reaction SiH2Cl2* → SiH2Cl* + Cl* on Co/Si-terminated CoSi(100) precovered with 8.5 Cl per nm², A = 1.17 nm² by rev-vdW-DF2 (remark: the layer rearranges into a higher form than its reference, and a lower one may exist) → Si-Cl distance in the transition state (breaking bond) 3.37 Å, magnitude of the transition state's imaginary frequency (rigid slab) 32 cm-1, net Bader charge on the adsorbate in the transition state -0.25 e, zero-point correction to the forward barrier -0.01 eV
the reaction SiH3Cl* → SiH3* + Cl* on Si-terminated NiSi2(111) precovered with 3.3 (EtCp) per nm², 1.54 nm² cell by rev-vdW-DF2 (remark: the layer has a lower arrangement that the search missed; the barrier may be too high, as the path starts above the reactants' lowest state; the surface itself rearranges; the search may have missed a lower arrangement of the layer) → Si-Cl distance in the transition state (breaking bond) 2.60 Å, magnitude of the transition state's imaginary frequency (rigid slab) 151 cm-1, net Bader charge on the adsorbate in the transition state -0.33 e, zero-point correction to the forward barrier -0.04 eV
reaction cyclo[C(CH2CH3)(SiCl)CHCHCHCH]* → cyclo[C(CH2CH3)(Si)CHCHCHCH]* + Cl* on Ni/Si-terminated NiSi(010) (axes b < a < c) by rev-vdW-DF2 → Si-Cl distance in the transition state (breaking bond) 2.49 Å, magnitude of the transition state's imaginary frequency (rigid slab) 102 cm-1, net Bader charge on the adsorbate in the transition state -1.38 e, zero-point correction to the forward barrier -0.03 eV
the reaction SiCl3I* → SiCl2I* + Cl* on Si-terminated C54-TiSi2(111) by rev-vdW-DF2 → Si-Cl distance in the transition state (breaking bond) 2.22 Å, magnitude of the transition state's imaginary frequency (rigid slab) 71 cm-1, net Bader charge on the adsorbate in the transition state -0.34 e, zero-point correction to the forward barrier -0.03 eV
SiCl(a) → Cl(a) + Si(a) dissociation step on the Mo(321) facet by rev-vdW-DF2 (remark: the saddle is mainly another motion than the bond's breaking) → Si-Cl distance in the transition state (breaking bond) 2.13 Å, magnitude of the transition state's imaginary frequency (rigid slab) 37 cm-1, net Bader charge on the adsorbate in the transition state -0.49 e, zero-point correction to the forward barrier 0.00 eV
loss of chlorine to the surface, cyclo[C(CH<sub>2</sub>CH<sub>3</sub>)(SiCl)CHCHCHCH]* → cyclo[C(CH<sub>2</sub>CH<sub>3</sub>)(Si)CHCHCHCH]* + Cl*, on Ru/Si-terminated CsCl-type RuSi(110) by rev-vdW-DF2 → Si-Cl distance in the transition state (breaking bond) 2.87 Å, magnitude of the transition state's imaginary frequency (rigid slab) 72 cm-1, net Bader charge on the adsorbate in the transition state -0.42 e, zero-point correction to the forward barrier -0.03 eV
loss of one Cl atom from adsorbed Si<sub>2</sub>Cl<sub>6</sub> to the surface, forming SiCl<sub>2</sub>SiCl<sub>3</sub>* and Cl*, on Si-terminated TaSi<sub>2</sub>(10-12) by rev-vdW-DF2 → Si-Cl distance in the transition state (breaking bond) 2.20 Å, magnitude of the transition state's imaginary frequency (rigid slab) 39 cm-1, net Bader charge on the adsorbate in the transition state -0.34 e, zero-point correction to the forward barrier -0.02 eV
splitting of cyclo[CH(SiCl<sub>2</sub>)CHCHCHCH] into cyclo[CH(SiCl)CHCHCHCH] and atomic chlorine on silicon-terminated IrSi(011) (all species adsorbed, axes b < a < c) by rev-vdW-DF2 → Si-Cl distance in the transition state (breaking bond) 2.85 Å, magnitude of the transition state's imaginary frequency (rigid slab) 58 cm-1, net Bader charge on the adsorbate in the transition state -1.18 e, zero-point correction to the forward barrier -0.03 eV
the reaction SiCl3OC(CH3)(CHC(CH3)(O))* → SiCl2OC(CH3)(CHC(CH3)(O))* + Cl* on Si-terminated PtSi(011) (axes b < a < c) by rev-vdW-DF2 → Si-Cl distance in the transition state (breaking bond) 2.21 Å, magnitude of the transition state's imaginary frequency (rigid slab) 62 cm-1, net Bader charge on the adsorbate in the transition state -1.62 e, zero-point correction to the forward barrier -0.04 eV
SiCl<sub>2</sub>* → SiCl* + Cl* on W(110) by rev-vdW-DF2 (remark: further bonds break past the saddle) → Si-Cl distance in the transition state (breaking bond) 2.55 Å, magnitude of the transition state's imaginary frequency (rigid slab) 118 cm-1, net Bader charge on the adsorbate in the transition state -0.76 e, zero-point correction to the forward barrier -0.01 eV
adsorbed SiCl + adsorbed H → adsorbed HCl + adsorbed Si over Ir(111) by rev-vdW-DF2 → Si-Cl distance in the transition state (breaking bond) 2.69 Å, Cl-H distance in the transition state (forming bond) 1.48 Å, magnitude of the transition state's imaginary frequency (rigid slab) 327 cm-1, net Bader charge on the adsorbate in the transition state 0.98 e, zero-point correction to the forward barrier -0.11 eV
loss of one Cl atom from adsorbed SiClF<sub>2</sub> to the surface, forming SiF<sub>2</sub>* and Cl*, on Si-terminated CoSi<sub>2</sub>(111) by rev-vdW-DF2 → Si-Cl distance in the transition state (breaking bond) 3.02 Å, magnitude of the transition state's imaginary frequency (rigid slab) 27 cm-1, net Bader charge on the adsorbate in the transition state -0.53 e, zero-point correction to the forward barrier -0.02 eV
reaction SiCl* → Cl* + Si* on Si-terminated TiSi(210) (axes b < c < a) by rev-vdW-DF2 → Si-Cl distance in the transition state (breaking bond) 2.63 Å, magnitude of the transition state's imaginary frequency (rigid slab) 67 cm-1, net Bader charge on the adsorbate in the transition state -0.71 e, zero-point correction to the forward barrier -0.02 eV
loss of one Cl atom from adsorbed SiHCl to the surface, forming SiH* and Cl*, on Si-terminated Mo<sub>3</sub>Si(110) by rev-vdW-DF2 → Si-Cl distance in the transition state (breaking bond) 2.80 Å, magnitude of the transition state's imaginary frequency (rigid slab) 156 cm-1, net Bader charge on the adsorbate in the transition state -0.48 e, zero-point correction to the forward barrier -0.03 eV
MoSi<sub>2</sub>(10-11) surface reaction SiHCl* → SiH* + Cl* (hexagonal crystal structure, Si-terminated slab) by rev-vdW-DF2 (remark: the saddle has no imaginary mode on a rigid slab; the surface itself rearranges) → Si-Cl distance in the transition state (breaking bond) 2.50 Å, net Bader charge on the adsorbate in the transition state -0.34 e, zero-point correction to the forward barrier -0.02 eV
*SiHCl → *SiH + *Cl on t-WSi<sub>2</sub>(112) (tetragonal phase, Si-terminated) by rev-vdW-DF2 → Si-Cl distance in the transition state (breaking bond) 2.27 Å, magnitude of the transition state's imaginary frequency (rigid slab) 65 cm-1, net Bader charge on the adsorbate in the transition state -0.24 e, zero-point correction to the forward barrier -0.02 eV
SiCl<sub>2</sub>* → SiCl* + Cl* on Rh(211) by rev-vdW-DF2 → Si-Cl distance in the transition state (breaking bond) 2.52 Å, magnitude of the transition state's imaginary frequency (rigid slab) 84 cm-1, net Bader charge on the adsorbate in the transition state 0.16 e, zero-point correction to the forward barrier -0.01 eV
surface reaction SiClOC(CH<sub>3</sub>)(CHC(CH<sub>3</sub>)(O))(ads) → SiOC(CH<sub>3</sub>)(CHC(CH<sub>3</sub>)(O))(ads) + Cl(ads) on MnP-type RhSi(011) with Si termination (lattice parameters b < a < c) by rev-vdW-DF2 → Si-Cl distance in the transition state (breaking bond) 3.02 Å, magnitude of the transition state's imaginary frequency (rigid slab) 42 cm-1, net Bader charge on the adsorbate in the transition state -1.22 e, zero-point correction to the forward barrier -0.03 eV
reaction SiH3Cl* → SiH3* + Cl* on Si-terminated ZrSi2(021) (axes c < a < b) by rev-vdW-DF2 (remark: DFT didn't follow the whole path) → Si-Cl distance in the transition state (breaking bond) 2.08 Å, magnitude of the transition state's imaginary frequency (rigid slab) 34 cm-1, net Bader charge on the adsorbate in the transition state -0.15 e, zero-point correction to the forward barrier -0.02 eV
the reaction SiCl2CH2CHCH2* → SiClCH2CHCH2* + Cl* on Ni-terminated δ-Ni2Si(100) (axes b < a < c) by rev-vdW-DF2 → Si-Cl distance in the transition state (breaking bond) 2.98 Å, magnitude of the transition state's imaginary frequency (rigid slab) 74 cm-1, net Bader charge on the adsorbate in the transition state -0.19 e, zero-point correction to the forward barrier -0.02 eV
reaction SiCl* → Cl* + Si* on Si-terminated HfSi(210) (axes b < c < a) by rev-vdW-DF2 → Si-Cl distance in the transition state (breaking bond) 2.59 Å, magnitude of the transition state's imaginary frequency (rigid slab) 36 cm-1, net Bader charge on the adsorbate in the transition state -0.78 e, zero-point correction to the forward barrier -0.02 eV
SiCl<sub>3</sub>CH<sub>3</sub>* → SiCl<sub>2</sub>CH<sub>3</sub>* + Cl* on Ni(111) by rev-vdW-DF2 → Si-Cl distance in the transition state (breaking bond) 2.11 Å, magnitude of the transition state's imaginary frequency (rigid slab) 125 cm-1, net Bader charge on the adsorbate in the transition state -0.09 e, zero-point correction to the forward barrier -0.01 eV